| formula | space group | system | observed | functional | result |
|---|---|---|---|---|---|
| AsGa₄P₂Sb | R3m, #160 | cell parameters taken from In₄P₂AsSb | - | MACE-MPA-0 (machine-learned potential) | softest optical mode frequency at q = 0 (negative if unstable) 43.83 cm-1 |
| Cu₃Pt | Pm3̄m, #221 | - | - | DFT-LDA | density of states N(E) averaged over approximately E_F ± 0.2 eV 0.441 states/eV per atom |
| AgCu₂Sb | F4̄3m, #216 | - | - | DFT (PBEsol) | V/N 16 Å^3/atom |
| CdPb | P6̄m2, #187 | - | - | PBE+D3(BJ)+SOC | V/N 27 Å^3/atom |
| layered hexagonal AlN | - | uniaxial strain ε = -2.4% along [0001] | unstrained AlN (phase not stated): density = 3.26 g/cm³ (298 K, hexagonal) | DFT (PBE) | lattice parameter a 3.333 Å; unit-cell parameter c 4.087 Å; mass density 3.462 g/cm³; mean nearest-neighbor separation 1.925 Å; shortest N–X distance (X in the first shell) 1.925 Å; longest N bond length in the first coordination shell 2.043 Å |
| Ca₂Mn₂O₇Sr₂ | P2₁/c, #14 | - | - | r2SCAN meta-GGA | max. atomic spin moment m_s 3.650 μ_B |
| NTa | P6₃mc, #186 | under an applied pressure of 8 GPa | - | r2SCAN+SOC | density of states N(E) averaged over approximately E_F ± 0.2 eV 0.179 states/eV per atom |
| ScInSe2Te | - | sheet, on the lattice of ScAsSe2Te | - | DFT (PBE) | mean nearest-neighbor separation 2.751 Å; thickness between the outermost atoms 6.642 Å; ⟨d_NN⟩ (In site, 6-fold coordination) 2.890 Å |
| Ge₅Si₉ | Cm, #8 | [001]–[010] shear strain: +3.6% | - | revTPSS | calculated minimum direct band gap 0.945 eV |
| Nb₂SSe₇W₂ | Pm, #6 | ε_biax = -1% in the (001) plane | - | PBE+D3(BJ) | longest Se bond length in the first coordination shell 2.592 Å; ε_⊥ (normal to the (001) plane) 0.328 % |
| AlGaN₂ | P3m1, #156 | - | - | DFT (PBEsol) | V/N 11 Å^3/atom |
| C₂GeSi₃ | I4̄m2, #119 | ε_biax = -4.5% in the (001) plane | - | PET-OMAD-S (machine-learned potential) | V/N 13 Å^3/atom |